Calculated properties

zinc blende AlN with Lu on 41.7% of the cation sites (stress-free, one quasi-random Al28Lu20N48 cell) was studied in r2SCAN+rVV10 (remark: not checked against measurements), where its energy relative to the wurtzite-type (B4) structure equals 103.1 meV per formula unit. vacancy-compensated layered hexagonal GaN (buckling fixed at zero, 12.5 cation% Zn, 4.17% of N sites vacant) (zero stress, one Ga42Zn6N46 special quasirandom structure (SQS)) was studied in LDA (remark: not checked against measurements), where its energy relative to the wurtzite-type (B4) structure equals 410.5 meV per formula unit. rocksalt-structured ZnO with substitutional Sr at a cation fraction of 4.17% (zero stress, one Zn46Sr2O48 special quasirandom structure (SQS)) was studied in r²SCAN (remark: the same calculation in r2SCAN+rVV10 missed its lab check), where its energy relative to the wurtzite-type (B4) structure equals 212.7 meV per formula unit. Within HSE06 on r2SCAN+rVV10 geometries, layered hexagonal Al0.75Sc0.25N with Hf donors on 12.5% of the cation sublattice and compensating metal-site vacancies on 4.17% of it, flat layers imposed (zero stress, one Al28Sc12Hf6N48 special quasirandom structure (SQS)) (remark: not checked against measurements) is found to have an energy relative to the wurtzite-type (B4) structure of 60.1 meV per formula unit. Within r2SCAN+rVV10, (Ca, Ta) co-doped layered hexagonal AlN with 4.17% Ca and 2.08% Ta on the cation sites, layers held flat (zero stress, one Al45Ca2TaN48 special quasirandom structure (SQS)) (remark: not checked against measurements) is found to have an energy relative to the wurtzite-type (B4) structure of 199.6 meV per formula unit. Within LDA, cubic rocksalt (B1) Al0.75Sc0.25N doped with silicon on 6.25% of the cation sites, charge-balanced by vacancies on 2.08% of the cation sites (zero stress, one Al32Sc12Si3N48 special quasirandom structure (SQS)) (remark: the same calculation in r2SCAN+rVV10 missed its lab check) is found to have an energy relative to the wurtzite-type (B4) structure of 73.8 meV per formula unit. Lu-doped zinc-blende GaN (41.7% of cations replaced) (zero stress, one Ga28Lu20N48 special quasirandom structure (SQS)) was studied in LDA (remark: not checked against measurements), where its energy relative to the wurtzite-type (B4) structure equals 69.4 meV per formula unit. Within PBEsol, rocksalt-structured AlN with substitutional Sc at a cation fraction of 50% (zero stress, one Al24Sc24N48 special quasirandom structure (SQS)) (remark: the same calculation in r2SCAN+rVV10 missed its lab check) is found to have an energy relative to the wurtzite-type (B4) structure of -50.0 meV per formula unit. Within HSE06 on r2SCAN+rVV10 geometries, (Ca, V) co-doped layered hexagonal AlN with 4.17% Ca and 2.08% V on the cation sites, layers held flat (zero stress, one Al45Ca2VN48 special quasirandom structure (SQS)) (remark: not checked against measurements) is found to have an energy relative to the wurtzite-type (B4) structure of 200.7 meV per formula unit. Al0.75Sc0.25N:Mg (rock salt, 12.5 cation% Mg, 4.17% of N sites vacant for charge compensation) (zero stress, one Al30Sc12Mg6N46 special quasirandom structure (SQS)) was studied in LDA (remark: the same calculation in r2SCAN+rVV10 missed its lab check), where its energy relative to the wurtzite-type (B4) structure equals -41.6 meV per formula unit. cubic rocksalt (B1) GaN with zinc and molybdenum substituting 12.5% and 4.17% of the cations, respectively (zero stress, one Ga40Zn6Mo2N48 special quasirandom structure (SQS)) was studied in HSE06 on r2SCAN+rVV10 geometries (remark: the same calculation in r2SCAN+rVV10 missed its lab check), where its energy relative to the wurtzite-type (B4) structure equals 799.8 meV per formula unit. rock salt GaN with Sc on 16.7% of the cation sites (stress-free, one quasi-random Ga40Sc8N48 cell) was studied in r2SCAN+rVV10 (remark: this method missed its lab check), where its energy relative to the wurtzite-type (B4) structure equals 593.4 meV per formula unit. layered hexagonal GaN with Zr donors on 12.5% of the cation sublattice and compensating metal-site vacancies on 4.17% of it, flat layers imposed (zero stress, one Ga40Zr6N48 special quasirandom structure (SQS)) was studied in r²SCAN (remark: not checked against measurements), where its energy relative to the wurtzite-type (B4) structure equals 315.8 meV per formula unit. zinc blende GaN with Lu on 50% of the cation sites (stress-free, one quasi-random Ga24Lu24N48 cell) was studied in LDA (remark: not checked against measurements), where its energy relative to the wurtzite-type (B4) structure equals 102.2 meV per formula unit. Within PBEsol, a zb-Al0.75Sc0.25N supercell whose cation sublattice is 8.33% zinc and whose anion sublattice is 8.33% oxygen (zero stress, one Al32Sc12Zn4N44O4 special quasirandom structure (SQS)) (remark: not checked against measurements) is found to have an energy relative to the wurtzite-type (B4) structure of 89.2 meV per formula unit. cubic rocksalt (B1) AlN with zinc and hafnium substituting 25% and 25% of the cations, respectively (zero stress, one Al24Zn12Hf12N48 special quasirandom structure (SQS)) was studied in LDA (remark: the same calculation in r2SCAN+rVV10 missed its lab check), where its energy relative to the wurtzite-type (B4) structure equals 125.8 meV per formula unit.